DFT results

We ran HSE06-D3(BJ)//r²SCAN+rVV10 on the etch step (*Ge)(*GeH)(*Si)Si(OH) + H2O(g) + H2O(g) → (*GeH)(*Si)Si(OH)2 + *GeH + H2O(g) (H2O breaking the Si-Ge back bond, with a second H2O as the proton's relay) on H/Si₀.₅Ge₀.₅(100)-(2×1) at a coverage of one H on each dimer atom (initial d(Si–O) = 1.66 Å, d(Si–Si) = 2.36 Å, d(Si–Ge) = 2.40 and 2.47 Å at the reacting Si, 2.40 Å bond cleaved, 1.22 nm² supercell) (remark: its k-points omit Γ, so the gap may be too wide; one random arrangement of the alloy) and found that its lowest unoccupied eigenvalue of the reacted slab, referenced to the vacuum level, with no gas-phase products present is -3.05 eV.
We ran HSE06 (partly with r²SCAN force constants) + T-matrix and Boltzmann transport on substitutional niobium (Nb(C)) in diamond (carbon) (off-centre Nb configuration with q = +1, phonon–electron scattering omitted) (remark: the same calculation in r2SCAN missed its lab check on dopants that give free carriers; from a small supercell, whose images affect the defect strongly) and found that its defect concentration nd that lowers κL by 10% at 300 K is 8.9e+17 cm^-3 and its defect concentration nd that lowers κL by 50% at 300 K is 1.3e+19 cm^-3.
When the band of the Si-O stretch of OH bonded to Si (mixed with the motion of the slab's own bonds; 3 modes per cell) at the reacting site before the step O-H* + Si(nPr)(OMe)3 → O-Si(nPr)(OMe)2* + MeOH on amorphous SiO₂ with a surface OH density of 4.1 nm⁻² (slab model with a cell area of 1.5 nm²) is calculated with PBEsol (remark: not checked against measurements; one small patch, and a learned potential made the glass; less sure, as it couples to atoms that were held; rough, from few k-points), the infrared intensity per cell, sum of the two in-plane polarizations is 490 km/mol.
We ran r²SCAN + SOC on KNi2In9 (P6/mmm) (r2SCAN structure) and found that its specific Sharvin conductance, (0001) plane is 0.377 ×10¹⁵ S/m², its specific Sharvin conductance, (101̄0) plane is 0.281 ×10¹⁵ S/m², its specific Sharvin conductance, (112̄0) plane is 0.279 ×10¹⁵ S/m² and its specific Sharvin conductance, (101̄1) plane is 0.366 ×10¹⁵ S/m².
We ran DD-PBE0 + transition-state theory with r²SCAN prefactors on interstitial H in amorphous InGaZnO4 (cooled at 270 K/ps) (mean over samples) (remark: a learned potential made the glass; the activation energy is too high, to judge by measurements) and found that its log10 of the defect diffusivity in cm²/s, charge +1, 100 °C is -19.2, its log10 of the defect diffusivity in cm²/s, charge +1, 200 °C is -15.4, its log10 of the defect diffusivity in cm²/s, charge +1, 300 °C is -13.0 and its log10 of the defect diffusivity in cm²/s, charge +1, 400 °C is -11.3.
When oxygen vacancy with incorporated sulfur near the interface between amorphous Al₂O₃ and the amorphous In₃GaZn₂O₈ beneath it (z = 0.4 Å into amorphous In₃GaZn₂O₈, with z = 0 at interface 1) is calculated with HSE06 (remark: one site in one model), the net magnetic moment (spin only) in charge state +2 is 0.00 Bohr magnetons, the shortest bond length of the S atom, to O, charge state +2 is 1.66 Å and the IAO partial charge on S (charge state +2) is -0.07 e.
When an O atom (neighbours Zn at 1.88 Å (which has 3 O), Zn at 1.93 Å (5 O), Zn at 1.94 Å (4 O); 3.32 Å from the defect) at an O vacancy (charge 0; the missing O was bonded to 2 In and 2 Zn; nearest metals Zn at 1.7 Å, In at 2.0 Å, In at 2.1 Å, Zn at 2.4 Å and In at 3.2 Å) in amorphous InGaZnO_x (In/Ga/Zn molar ratio 1/1/2) is calculated with HSE06 ΔSCF on r²SCAN geometries (remark: not checked against measurements; a learned potential made the glass), the O 1s BE shift vs. mean O BE of the defect-free film is -1.23 eV.
When an O atom (bonded to 1 In, 1 Ga and 1 Zn; 3.99 Å from the defect) at an O vacancy holding one H (charge +1; as H on metal; the missing O was bonded to 3 In and 1 Zn; nearest metals In at 1.9 Å, Zn at 2.0 Å, In at 2.5 Å, In at 3.1 Å and Zn at 3.5 Å) in amorphous InGaZnO_x (In/Ga/Zn molar ratio 4/2/3) is calculated with r²SCAN (remark: not checked against measurements; a learned potential made the glass; without the cell's charged background, about 0.2 eV higher per unit of positive charge; with the core hole its sign may differ), the initial-state O 1s binding energy relative to the average for oxygen in the defect-free film is -0.08 eV and the initial-state O 1s core-level binding energy shift relative to the same atom in the defect-free structure is 0.07 eV.
When MoOF4 adsorbed on a full inhibitor layer of acetic acid (bound by AcOH + NH2* → C2H3O2* + NH3; 4.3 per nm²) on a-Si₃N₄ slab terminated by NH₂ (4.3 nm⁻²) and NH (4.3 nm⁻²) (1.16 nm² periodic slab model) is calculated with transition-state theory on optB88-vdW//r²SCAN+rVV10 (remark: not checked against measurements; one patch of a glass that a learned potential made; the slab has a lower form; with estimated vibrations), the Arrhenius activation energy Ea,des for desorption of the intact molecule, T = 400 °C is 1.19 eV, the lg(k_des/s⁻¹), molecular desorption, T = 250 °C is 4.4, the lg(k_des/s⁻¹), molecular desorption, T = 400 °C is 7.0 and the lg(k_des/s⁻¹), molecular desorption, T = 550 °C is 8.6.
We ran RPBE on a nitrogen interstitial defect (Nᵢ) in cubic cobalt metal (#225) (ferromagnetic state, in equilibrium with N₂ at 1 bar, provided no compound precipitates) (remark: this method missed its lab check on heats of solution) and found that its log10 of the equilibrium concentration of dissolved N in atoms per host atom at 100 °C is -14.2, its log10 of the equilibrium concentration of dissolved N in atoms per host atom at 400 °C is -9.9 and its log10 of the equilibrium concentration of dissolved N in atoms per host atom at 800 °C is -7.8.
When Gd-substituted wurtzite GaN (8.33% cation-site substitution) ((0001) film, in-plane biaxial strain +2%, a single quasi-random Ga₄₄Gd₄N₄₈ configuration) is calculated with LDA (remark: not checked against measurements), the longitudinal sound velocity v33^D is 7.15 km/s.
When Mn substituting for Ir at the Σ5 (310)[001] symmetric tilt grain boundary in IrAl with the CsCl structure (substitutional at the most compressed Ir site, one solute per 0.85 nm²) is calculated with r²SCAN (remark: not checked against measurements), the E_seg relative to a substitutional site in bulk IrAl (negative if bound) is 0.59 eV.